DFT results

## TlNbO4 (P2/c)
HSE06 results
bulk modulus in HSE06: 157.5 GPa
shear modulus in HSE06: 49 GPa
Young's modulus in HSE06: 133 GPa

## Ba2SiTe4 (P2_1/m)
HSE06 results
bulk modulus in HSE06: 21 GPa
shear modulus in HSE06: 9 GPa
Young's modulus in HSE06: 25 GPa